{"formula": "Ce8VS17", "sg": "C2/m, no. 12", "xc": "r²SCAN", "conduction-band effective mass at 8° from the c axis [m0]": 17, "electron effective mass along b [m0]": 36}
{"formula": "Nb4Co5As5", "sg": "I-4", "xc": "r²SCAN", "effective mass of electrons in the (001) plane [m0]": 2.1, "electron effective mass m_e* along the c direction [m0]": 2.1}
{"formula": "LiBaPuS3", "sg": "P21/m, no. 11", "xc": "r2SCAN+rVV10", "electron effective mass along b [m0]": 1.8, "electron effective mass along a [m0]": 6.8, "out-of-plane (⊥ ab) electron effective mass m* [m0]": 31}
{"formula": "Cs3RbHg2Cl8", "sg": "P-3m1, no. 164", "xc": "r2SCAN+rVV10", "effective mass of electrons in the (001) plane [m0]": 0.64, "electron effective mass m_e* along the c direction [m0]": 0.68}
{"formula": "SrAg2GeSe2S2", "sg": "C2, no. 5", "xc": "r²SCAN", "conduction-band effective mass at 3° from the c axis [m0]": 0.18, "electron effective mass along b [m0]": 0.27, "electron effective mass at 3° from the normal to the bc plane [m0]": 0.42}
{"formula": "Ba3Fe2RhO9", "sg": "P-3m1", "xc": "r2SCAN+U", "effective mass of electrons in the (001) plane [m0]": 1.2, "electron effective mass m_e* along the c direction [m0]": 26}
{"formula": "ScIn2F5", "sg": "C2/c", "xc": "r²SCAN", "electron effective mass along b [m0]": 0.40, "electron effective mass at 3° from the normal to the bc plane [m0]": 0.58, "conduction-band effective mass at 3° from the c axis [m0]": 0.81}
{"formula": "Nb2Co2GaSb", "sg": "I-42d, no. 122", "xc": "r²SCAN", "effective mass of electrons in the (001) plane [m0]": 0.52, "electron effective mass m_e* along the c direction [m0]": 0.94}
{"formula": "CrRhCl6", "sg": "C2, no. 5", "xc": "r2SCAN+U+rVV10", "effective electron mass at 5° to the [101] direction [m0]": 2.0, "effective electron mass at 6° to the [10−1] direction [m0]": 6.7, "electron effective mass along b [m0]": 7.9}
{"formula": "Ba3ZnO4", "sg": "R-3c, no. 167", "xc": "r²SCAN", "effective mass of electrons in the (001) plane [m0]": 0.88, "electron effective mass m_e* along the c direction [m0]": 1.3}
{"formula": "SrErF5", "sg": "C2/c, no. 15", "xc": "r²SCAN", "electron effective mass along b [m0]": 0.67, "effective electron mass along a* [m0]": 0.70, "electron effective mass m_e* along the c direction [m0]": 0.84}
{"formula": "K2IrF6", "sg": "P-3m1", "xc": "r²SCAN", "effective mass of electrons in the (001) plane [m0]": 32}
{"formula": "Al2S3", "sg": "Fddd, no. 70", "xc": "r²SCAN", "electron effective mass along a [m0]": 0.45, "electron effective mass along b [m0]": 0.45, "electron effective mass m_e* along the c direction [m0]": 1.1}
{"formula": "KAuTe2", "sg": "P4/mbm, no. 127", "xc": "r2SCAN+rVV10", "effective mass of electrons in the (001) plane [m0]": 2.8, "electron effective mass m_e* along the c direction [m0]": 0.24}
{"formula": "Tl2H2Se", "sg": "C2/m, no. 12", "xc": "r2SCAN+rVV10", "electron m* at 13° relative to the a axis [m0]": 0.21, "electron effective mass along b [m0]": 0.41, "electron mass 13° off the ab-plane normal [m0]": 0.84}
{"formula": "OsOF4", "sg": "P212121, no. 19", "xc": "r2SCAN+rVV10", "electron effective mass along a [m0]": 4.9, "electron effective mass m_e* along the c direction [m0]": 22, "electron effective mass along b [m0]": 34}
{"formula": "Cs3Pm2DySe6", "sg": "C2/m, no. 12", "xc": "r2SCAN+rVV10", "electron effective mass along a [m0]": 0.44, "electron effective mass along b [m0]": 0.44, "out-of-plane (⊥ ab) electron effective mass m* [m0]": 0.59}
{"formula": "RbYMo2O8", "sg": "P-3m1, no. 164", "xc": "r²SCAN", "effective mass of electrons in the (001) plane [m0]": 1.2, "electron effective mass m_e* along the c direction [m0]": 6.5}
{"formula": "Sr7SnP6", "sg": "Ibam, no. 72", "xc": "r2SCAN+rVV10", "electron effective mass along a [m0]": 0.25, "electron effective mass along b [m0]": 0.29, "electron effective mass m_e* along the c direction [m0]": 0.36}
{"formula": "Ag2AsS2", "sg": "Pc, no. 7", "xc": "r²SCAN", "electron effective mass at 12° from the normal to the bc plane [m0]": 0.40, "conduction-band effective mass at 12° from the c axis [m0]": 0.56, "electron effective mass along b [m0]": 0.87}
{"formula": "MgICl", "sg": "P21/m", "xc": "r2SCAN+rVV10", "electron mass 3° off the ab-plane normal [m0]": 0.44, "effective mass of electrons in the plane perpendicular to that direction [m0]": 0.34}
{"formula": "BiSc2TaO8", "sg": "Cmmm", "xc": "r²SCAN", "electron effective mass along a [m0]": 0.33, "electron effective mass m_e* along the c direction [m0]": 0.34, "electron effective mass along b [m0]": 1.7}
{"formula": "VSbSe3", "sg": "Pnma, no. 62", "xc": "r2SCAN+rVV10", "electron effective mass m_e* along the c direction [m0]": 1.2, "electron effective mass along b [m0]": 1.3, "electron effective mass along a [m0]": 2.2}
{"formula": "TlPaGeO5", "sg": "C2/c", "xc": "r²SCAN", "effective electron mass at 11° to the [101] direction [m0]": 33}
{"formula": "C7H10O5", "sg": "P21", "xc": "r2SCAN+rVV10", "electron m* at 4° relative to the a axis [m0]": 8.1, "electron mass 4° off the ab-plane normal [m0]": 39}
{"formula": "Ba2AsF7", "sg": "C2/c, no. 15", "xc": "r²SCAN", "electron effective mass along b [m0]": 1.8, "conduction-band effective mass at 5° from the c axis [m0]": 3.4, "electron effective mass at 5° from the normal to the bc plane [m0]": 12}
{"formula": "CsNpSbO6", "sg": "Imma, no. 74", "xc": "r²SCAN", "electron effective mass along b [m0]": 0.98, "electron effective mass along a [m0]": 1.0, "electron effective mass m_e* along the c direction [m0]": 1.1}
{"formula": "La2(CN2)NI", "sg": "Cmmm, no. 65", "xc": "r²SCAN", "electron effective mass m_e* along the c direction [m0]": 0.76, "electron effective mass along b [m0]": 0.85, "electron effective mass along a [m0]": 1.2}
{"formula": "Ti2V(PO4)3", "sg": "R-3c, no. 167", "xc": "r2SCAN+U", "electron effective mass m_e* along the c direction [m0]": 3.2}
{"formula": "La2MgHfO6", "sg": "P21/c, no. 14", "xc": "r²SCAN", "electron effective mass along b [m0]": 2.5, "electron mass 16° off the ab-plane normal [m0]": 5.1, "electron m* at 16° relative to the a axis [m0]": 10}
{"formula": "Fr2LiAsO4", "sg": "Cmc21", "xc": "r²SCAN", "electron effective mass along b [m0]": 0.33, "electron effective mass m_e* along the c direction [m0]": 0.37, "electron effective mass along a [m0]": 0.39}
{"formula": "YAs2O4Cl", "sg": "P4212, no. 90", "xc": "r²SCAN", "effective mass of electrons in the (001) plane [m0]": 1.8, "electron effective mass m_e* along the c direction [m0]": 1.3}